Simulation summary

low quartz (silica), (Al_{Si} + F_{O}) complex, minimum-energy configuration at every charge state by HSE (remark: the pair may not be bound; its two charges lie on unlike sites or axes; not checked against measurements) → Fermi level above EV at which the stable charge state changes between 0 and -2, for a hydrostatic volume change of -1.5% 6.693 eV, Fermi level above EV at which the stable charge state changes between 0 and -2, for a hydrostatic volume change of +1.5% 6.673 eV, Fermi level above EV at which the stable charge state changes between 0 and -2, with -2% biaxial strain in the (001) plane 6.706 eV, Fermi level above EV at which the stable charge state changes between 0 and -2, with +2% biaxial strain in the (001) plane 6.636 eV, thermodynamic transition level (0/-2) relative to the valence band maximum, uniaxial stress along [100] giving -1% strain, energetically preferred orientation 6.686 eV, thermodynamic transition level (0/-2) relative to the valence band maximum, uniaxial stress along [100] giving +1% strain, energetically preferred orientation 6.658 eV